- ferroelectric Pca2_1 Hf0.5Zr0.5O2(001) film sandwiched between Mo(110) electrodes under short-circuit conditions, 8 cation planes thick, ordered alloy, bcc Mo strained to fit the film, abrupt single-domain model, polarization counted from cubic fluorite, with Al in place of all the outermost cations and 1/2 O removed for each outermost cation at its top interface, polarized away from the top interface, planes counted from the interface that the polarization points away from: r2SCAN+rVV10 (remark: not checked against measurements) local density of states at the Fermi energy in cation plane 7 0.0080 per eV per cation, local density of states at the Fermi energy in cation plane 8 0.19 per eV per cation
- w-AlN(0001) capacitor with SrO-terminated SrNbO3(001) electrodes under short-circuit boundary conditions, 8 cation planes thick, cubic perovskite SrNbO3 strained to fit the film, abrupt single-domain model, planes counted from the interface that the polarization points away from: r2SCAN+rVV10 (remark: not checked against measurements; the electrode is strained by up to 5.7%; an electrode reconstructed) local density of states at the Fermi energy in cation plane 7 0.018 per eV per cation, local density of states at the Fermi energy in cation plane 8 0.16 per eV per cation
- (0001)-oriented wurtzite AlN between shorted (110)-oriented tungsten electrodes, 8 cation planes thick, bcc W strained to fit the film, abrupt single-domain model, polarized from bottom to top, with one N moved from the film's outermost layer into the electrode at the bottom interface, one per 42 Å², neutral cell, planes counted from the interface that the polarization points away from: r2SCAN+rVV10 (remark: not checked against measurements) local density of states at the Fermi energy in cation plane 7 0.0043 per eV per cation, local density of states at the Fermi energy in cation plane 8 0.021 per eV per cation
- short-circuited TaN(111)/Hf0.5Zr0.5O2(001)/TaN(111) capacitor with a polar Pca2_1 film and Ta-terminated electrodes, 8 cation planes thick, ordered alloy, rock-salt TaN strained to fit the film, abrupt single-domain model, polarization counted from cubic fluorite, polarized from bottom to top, with one O moved from the film's outermost layer into the electrode at the top interface, one per 79 Å², neutral cell, planes counted from the interface that the polarization points away from: r2SCAN+rVV10 (remark: not checked against measurements; an electrode reconstructed; the vacancy moved or changed its form; the defect is spread over several sites) local density of states at the Fermi energy in cation plane 7 0.0063 per eV per cation, local density of states at the Fermi energy in cation plane 8 0.12 per eV per cation
- a shorted capacitor of tetragonal (P4mm) BaTiO3 (001) between RuO2-ended SrRuO3(001) electrodes, 21 cation planes thick, ending in BaO, cubic perovskite SrRuO3 strained to fit the film, abrupt single-domain model, planes counted from the interface that the polarization points away from: r2SCAN+rVV10 (remark: not checked against measurements) local density of states at the Fermi energy in cation plane 7 7.5e-07 per eV per cation, local density of states at the Fermi energy in cation plane 8 2.5e-06 per eV per cation, local density of states at the Fermi energy in cation plane 9 3.9e-08 per eV per cation, local density of states at the Fermi energy in cation plane 10 7.2e-08 per eV per cation, local density of states at the Fermi energy in cation plane 11 8.7e-09 per eV per cation, local density of states at the Fermi energy in cation plane 12 1e-06 per eV per cation
- metal–ferroelectric–metal stack (P4mm BaTiO3 (001) film, RuAl (001) electrodes with Ru termination, short-circuited), 17 cation planes thick, ending in BaO, CsCl-type RuAl strained to fit the film, abrupt single-domain model, planes counted from the interface that the polarization points away from: r2SCAN+rVV10 (remark: not checked against measurements; the electrode is strained by up to 5.9%) local density of states at the Fermi energy in cation plane 7 0.00036 per eV per cation, local density of states at the Fermi energy in cation plane 8 0.035 per eV per cation, local density of states at the Fermi energy in cation plane 9 0.00061 per eV per cation, local density of states at the Fermi energy in cation plane 10 0.059 per eV per cation, local density of states at the Fermi energy in cation plane 11 0.0010 per eV per cation, local density of states at the Fermi energy in cation plane 12 0.099 per eV per cation